Calculated properties

- [Ce(C₂H₄O₂)(OH)(H₂O)₇]³⁺(aq) + C₂H₃O₂⁻(aq) ⇌ [Ce(C₂H₃O₂)₂(H₂O)₆]²⁺(aq) + 2 H₂O, ligand, in any protonation state: acetate: PBE0-D3(BJ)/SMD//B3LYP-D4 with 12 explicit outer waters (remark: the same calculation in ωB97M-V/SMD missed its lab check; the method's mean absolute error on like measurements is 3.3 log units) common logarithm of the equilibrium binding constant at 25 °C 3.6
- Pb(H₂PO₄)(H₂O)₄+ + H₂PO₄- = Pb(H₂PO₄)₂(H₂O)₃ + H₂O (aqueous), ligand, in any protonation state: phosphate: ωB97M-V/C-PCM//B3LYP-D4 with no outer waters (remark: the same calculation in ωB97M-V/SMD missed its lab check) common logarithm of the equilibrium binding constant at 25 °C 9.6
- [Al(H₂O)₆]³⁺(aq) + C₉H₆NO⁻(aq) ⇌ [Al(C₉H₆NO)(H₂O)₄]²⁺(aq) + 2 H₂O, ligand, in any protonation state: 8-hydroxyquinolinate: DLPNO-CCSD(T)/CBS//B3LYP-D4 plus ωB97M-V/SMD solvation with no outer waters (remark: the same calculation in ωB97M-V/SMD missed its lab check; the method's mean absolute error on like measurements is 9.5 log units) common logarithm of the equilibrium binding constant at 25 °C 24.5
- the aqueous equilibrium [V(H2O)6]³⁺ + C2H3O2⁻ ⇌ [V(C2H4O2)(OH)(H2O)4]²⁺ + H2O, ligand, in any protonation state: acetate: r²SCAN-D4/SMD//B3LYP-D4 with 12 explicit outer waters (remark: the same calculation in ωB97M-V/SMD missed its lab check; the method's mean absolute error on like measurements is 2.9 log units) common logarithm of the equilibrium binding constant at 25 °C 3.7
- aqueous equilibrium [Sn(SO4)(H2O)3] + SO4²⁻ ⇌ [Sn(SO4)2(H2O)2]²⁻ + H2O, ligand, in any protonation state: sulfate: ωB97M-V/SMD//B3LYP-D4 with 12 explicit outer waters (remark: this method missed its lab check; the method's mean absolute error on like measurements is 2.5 log units) common logarithm of the equilibrium binding constant at 25 °C 0.3, Δ_rG° at 25 °C -1.9 kJ mol⁻¹
- [Co(C₅H₇O₂)(H₂O)₄]⁺(aq) + C₅H₇O₂⁻(aq) ⇌ [Co(C₅H₇O₂)₂(H₂O)₂](aq) + 2 H₂O, ligand, in any protonation state: acetylacetonate: r²SCAN-D4/SMD//B3LYP-D4 with no outer waters (remark: the same calculation in ωB97M-V/SMD missed its lab check; the method's mean absolute error on like measurements is 10.1 log units) common logarithm of the equilibrium binding constant at 25 °C 13.1
- formation of [Rh(C₃H₂O₄)(H₂O)₄]⁺ from [Rh(H₂O)₆]³⁺ and C₃H₂O₄²⁻ in aqueous solution with release of 2 H₂O, ligand, in any protonation state: malonate: ωB97M-V/SMD//B3LYP-D4 with 12 explicit outer waters (remark: this method missed its lab check; the method's mean absolute error on like measurements is 2.5 log units) common logarithm of the equilibrium binding constant at 25 °C 14.7, Δ_rG° at 25 °C -84.2 kJ mol⁻¹
- the aqueous equilibrium [Sn(H2O)5]²⁺ + C10H12N2O8⁴⁻ ⇌ [Sn(C10H12N2O8)]²⁻ + 5 H2O, ligand, in any protonation state: ethylenediaminetetraacetate: ωB97M-V/C-PCM//B3LYP-D4 with no outer waters (remark: the same calculation in ωB97M-V/SMD missed its lab check) common logarithm of the equilibrium binding constant at 25 °C 61.3
- complexation of [La(H₂O)₉]³⁺ by C₁₀H₁₂N₂O₈⁴⁻ in aqueous solution, forming [La(C₁₀H₁₂N₂O₈)(H₂O)₃]⁻ and releasing 6 H₂O, ligand, in any protonation state: ethylenediaminetetraacetate: ωB97M-V/C-PCM//B3LYP-D4 with no outer waters (remark: the same calculation in ωB97M-V/SMD missed its lab check) common logarithm of the equilibrium binding constant at 25 °C 56.2
- ligand exchange [Zn(H₂O)₆]²⁺ + C₇H₃NO₄²⁻ ⇄ [Zn(C₇H₃NO₄)(H₂O)₃]⁰ + 3 H₂O in aqueous medium, ligand, in any protonation state: dipicolinate: ωB97M-V/SMD//B3LYP-D4 with 12 explicit outer waters (remark: this method missed its lab check; the method's mean absolute error on like measurements is 2.5 log units; a structure keeps a stray imaginary mode) common logarithm of the equilibrium binding constant at 25 °C 11.2, Δ_rG° at 25 °C -64.1 kJ mol⁻¹
- the aqueous equilibrium [Ir(H2O)6]³⁺ + SO4²⁻ ⇌ [Ir(SO4)(H2O)5]⁺ + H2O, ligand, in any protonation state: sulfate: PBE0-D3(BJ)/SMD//B3LYP-D4 with no outer waters (remark: the same calculation in ωB97M-V/SMD missed its lab check; the method's mean absolute error on like measurements is 10.0 log units) common logarithm of the equilibrium binding constant at 25 °C 20.6
- conversion of aqueous [Cr(H₃SiO₄)(H₂O)₅]²⁺ to [Cr(H₃SiO₄)₂(H₂O)₄]⁺ by uptake of H₃SiO₄⁻ and loss of H₂O, ligand, in any protonation state: silicate: PBE0-D3(BJ)/SMD//B3LYP-D4 with no outer waters (remark: the same calculation in ωB97M-V/SMD missed its lab check; the method's mean absolute error on like measurements is 10.0 log units) common logarithm of the equilibrium binding constant at 25 °C 18.9
- binding of C₂H₃O₂⁻ to [Au(C₂H₃O₂)(H₂O)] in water to give [Au(C₂H₃O₂)₂]⁻ and H₂O, ligand, in any protonation state: acetate: ωB97M-V/C-PCM//B3LYP-D4 with no outer waters (remark: the same calculation in ωB97M-V/SMD missed its lab check) common logarithm of the equilibrium binding constant at 25 °C 10.5
- ligand exchange [Co(H₂O)₆]²⁺ + C₇H₄O₃²⁻ ⇄ [Co(C₇H₄O₃)(H₂O)₄]⁰ + 2 H₂O in aqueous medium, ligand, in any protonation state: salicylate: ωB97M-V/C-PCM//B3LYP-D4 with no outer waters (remark: the same calculation in ωB97M-V/SMD missed its lab check) common logarithm of the equilibrium binding constant at 25 °C 25.4
- formation of [Cu(C₆H₅N₃)₂(H₂O)]⁺ from [Cu(C₆H₅N₃)(H₂O)₂]⁺ and C₆H₅N₃ in aqueous solution with release of H₂O, ligand, in any protonation state: benzotriazole: ωB97M-V/SMD//B3LYP-D4 with no outer waters (remark: this method missed its lab check; the method's mean absolute error on like measurements is 9.3 log units) common logarithm of the equilibrium binding constant at 25 °C 1.7, Δ_rG° at 25 °C -9.7 kJ mol⁻¹
- aqueous-phase reaction [Cd(C₂H₈N₂)(H₂O)₄]²⁺ + C₂H₈N₂ → [Cd(C₂H₈N₂)₂(H₂O)₂]²⁺ + 2 H₂O, ligand, in any protonation state: ethylenediamine: ωB97M-V/SMD//B3LYP-D4 with 12 explicit outer waters (remark: this method missed its lab check; the method's mean absolute error on like measurements is 2.5 log units; a structure keeps a stray imaginary mode) common logarithm of the equilibrium binding constant at 25 °C 7.3, Δ_rG° at 25 °C -41.7 kJ mol⁻¹